* orthorhombic CrVO$_{4}$ (chromium(III) vanadate) (space group Pmn2$_{1}$, no. 31), gap: HSE06, wavelength: 193, thickness: 500: r2SCAN+U with independent particles and HSE06's gap, at long wavelengths static refractive index in the independent-particle approximation 2.76, static birefringence Δn (IPA) 0.263
* orthorhombic MgBeTi$_{2}$V$_{2}$O$_{8}$ (space group C222$_{1}$, no. 20), gap: own, wavelength: 589, thickness: 30: r2SCAN+U with independent particles and r2SCAN+U's gap, at long wavelengths static refractive index in the independent-particle approximation 2.67, static birefringence Δn (IPA) 0.132
* monoclinic MgZnAl$_{2}$Sb$_{2}$Te$_{2}$ (space group P2$_{1}$, no. 4), gap: HSE06, wavelength: 633, thickness: 500: r2SCAN with independent particles and HSE06's gap, at long wavelengths static refractive index in the independent-particle approximation 2.83, static birefringence Δn (IPA) 0.011
* orthorhombic NaGaAs$_{4}$ (space group Pnma, no. 62), gap: G0W0, wavelength: 589, thickness: 30: r2SCAN+rVV10 with independent particles and G0W0's gap, at long wavelengths static refractive index in the independent-particle approximation 3.25, static birefringence Δn (IPA) 0.266
* Ga3AsP3H3 (space group Cmc21), gap: own, wavelength: 589, thickness: 500: r2SCAN with independent particles and HSEsol's gap, at long wavelengths static refractive index in the independent-particle approximation 2.77, static birefringence Δn (IPA) 0.009
* rhombohedral AlCr$_{12}$Rh$_{7}$O$_{48}$ (space group R3, no. 146), gap: HSE06, wavelength: 589, thickness: 30: r2SCAN+U with independent particles and HSE06's gap, at long wavelengths static refractive index in the independent-particle approximation 2.59, static birefringence Δn (IPA) 0.004
* triclinic Fe$_{2}$CoAs$_{2}$P$_{4}$ (space group P$\bar{1}$, no. 2), gap: G0W0, wavelength: 248, thickness: 500: r2SCAN with independent particles and G0W0's gap, at long wavelengths static refractive index in the independent-particle approximation 4.60, static birefringence Δn (IPA) 0.223
* rhombohedral Ni$_{2}$O$_{3}$ (nickelic oxide) (space group R$\bar{3}$, no. 148), gap: HSE06, wavelength: 589, thickness: 500: r2SCAN+U with independent particles and HSE06's gap, at long wavelengths static refractive index in the independent-particle approximation 3.44, static birefringence Δn (IPA) 0.019
* wurtzite zinc monosulfide (space group P6$_{3}$mc, no. 186), gap: G0W0, wavelength: 193, thickness: 500: r2SCAN with independent particles and G0W0's gap, at long wavelengths static refractive index in the independent-particle approximation 2.24, static birefringence Δn (IPA) 0.014 [experiment: ZnS (phase not stated): refractive index = 2.3 (at 1000 nm); ZnS (wurtzite, P63mc): size of the birefringence = 0.02]
* monoclinic Ba$_{3}$Nb$_{5}$O$_{14}$N (space group Pc, no. 7), gap: own, wavelength: 589, thickness: 500: r2SCAN with independent particles and r2SCANh's gap, at long wavelengths static refractive index in the independent-particle approximation 2.23, static birefringence Δn (IPA) 0.064
* orthorhombic ordered Ga$_{0.5}$Al$_{0.5}$N (space group Pmc2$_{1}$, no. 26), gap: HSE06, wavelength: 589, thickness: 500: r2SCAN with independent particles and HSE06's gap, at long wavelengths static refractive index in the independent-particle approximation 2.10, static birefringence Δn (IPA) 0.031
* GaAlTe3 (space group Cmc21), gap: HSE06, wavelength: 589, thickness: 500: r2SCAN with independent particles and HSE06's gap, at long wavelengths static refractive index in the independent-particle approximation 2.88, static birefringence Δn (IPA) 0.148
* orthorhombic CuFeO(PO$_{4}$) (space group Pnma, no. 62), gap: own, wavelength: 589, thickness: 30: r2SCAN+U with independent particles and r2SCAN+U's gap, at long wavelengths static refractive index in the independent-particle approximation 2.13, static birefringence Δn (IPA) 0.074
* monoclinic Hf$_{2}$TiNb$_{3}$O$_{9}$N$_{3}$ (space group P2$_{1}$, no. 4), gap: HSE06, wavelength: 589, thickness: 500: r2SCAN with independent particles and HSE06's gap, at long wavelengths static refractive index in the independent-particle approximation 2.52, static birefringence Δn (IPA) 0.124
* monoclinic ordered Sr$_{0.5}$Ca$_{0.5}$O$_{2}$ (space group C2/m, no. 12), gap: HSE06, wavelength: 589, thickness: 500: r2SCAN with independent particles and HSE06's gap, at long wavelengths static refractive index in the independent-particle approximation 1.76, static birefringence Δn (IPA) 0.176
* tetragonal HgZnSi$_{2}$As$_{4}$ (space group I$\bar{4}$, no. 82), gap: own, wavelength: 1064, thickness: 500: r2SCAN with independent particles and HSEsol's gap, at long wavelengths static refractive index in the independent-particle approximation 3.43, static birefringence Δn (IPA) 0.022
* monoclinic La$_{2}$Ti$_{3}$O$_{9}$ (space group P2$_{1}$/m, no. 11), gap: own, wavelength: 589, thickness: 500: r2SCAN with independent particles and r2SCANh's gap, at long wavelengths static refractive index in the independent-particle approximation 2.29, static birefringence Δn (IPA) 0.077
* orthorhombic BiScS$_{3}$ (space group Pnma, no. 62), gap: own, wavelength: 589, thickness: 500: r2SCAN with independent particles and r2SCANh's gap, at long wavelengths static refractive index in the independent-particle approximation 3.00, static birefringence Δn (IPA) 0.037
* rhombohedral Ca$_{2}$InO(OH)$_{3}$ (space group R3m, no. 160), gap: HSE06, wavelength: 589, thickness: 500: r2SCAN with independent particles and HSE06's gap, at long wavelengths static refractive index in the independent-particle approximation 2.17, static birefringence Δn (IPA) 0.469
* monoclinic YAu$_{8}$Sc$_{7}$S$_{16}$ (space group Pm, no. 6), gap: HSE06, wavelength: 589, thickness: 500: r2SCAN with independent particles and HSE06's gap, at long wavelengths static refractive index in the independent-particle approximation 2.77, static birefringence Δn (IPA) 0.335
* CrTiTaO6 (space group P42nm), gap: HSE06, wavelength: 193, thickness: 500: r2SCAN with independent particles and HSE06's gap, at long wavelengths static refractive index in the independent-particle approximation 2.27, static birefringence Δn (IPA) 0.134
* cubic barium metatitanate (space group Pm$\bar{3}$m, no. 221), gap: HSE06, wavelength: 589, thickness: 500: r2SCAN with independent particles and HSE06's gap, at long wavelengths static refractive index in the independent-particle approximation 2.31, static birefringence Δn (IPA) 0.000 [experiment: refractive index = 2.42 (cubic, paraelectric phase at the Curie point); BaTiO3 (phase not stated): size of the birefringence = 0.056 (single crystal, at 546 nm, flux-grown, ferroelectric phase)]